DFT results

[r2SCAN] Ca5GaAl4Si5 (space group P-6m2): Ca 3d projected DOS at the Fermi level (states/eV per Ca atom) = 0.54, Ga 4s projected DOS at the Fermi level (states/eV per Ga atom) = 0.036, Ga 4p projected DOS at the Fermi level (states/eV per Ga atom) = 0.27, Al 3p projected DOS at the Fermi level (states/eV per Al atom) = 0.29, Si 3p projected DOS at the Fermi level (states/eV per Si atom) = 0.17